Simulation summary

According to HSE06, Sc$_6$As$_2$PS$_3$ [C2/m, no. 12] has an enthalpy of formation of -1.87 eV per atom. According to r²SCAN, HfRhCuSi$_2$ [F222, no. 22] has a density of states N(E) averaged over approximately E$_F$ ± 0.4 eV of 0.412 states/eV per atom and a highest Γ-point phonon frequency of the simulation cell of 530.2 cm-1. At the HISS level, TaW$_3$Ni$_2$ [Fmm2, no. 42] shows a density of states N(E) averaged over approximately E$_F$ ± 0.2 eV of 0.519 states/eV per atom. According to LDA, RbSnH$_2$ [C2, no. 5] has an enthalpy of formation of -0.16 eV per atom. At the r²SCAN level, Na3Ca3AsSb2 [P-62m] shows a lowest zone-centre optic mode frequency (negative when imaginary) of 75.34 cm-1. At the r²SCAN level, Y$_2$AgSn [P4/mmm, no. 123] shows a cell parameter a of 5.046 Å, a cell length c of 3.979 Å, a D$_{calc}$ of 6.627 g/cm3 and a ⟨d$_{NN}$⟩ of 3.213 Å. According to LDA (VWN), Cu$_2$InGaSe$_4$ [I$\bar{4}$2m, no. 121] has a calculated band gap of 0.00 eV. According to ωB97X, Au4H4SeS3 [Cm] (-2.4% biaxial strain in the (100) plane) has a calculated band gap of 6.20 eV.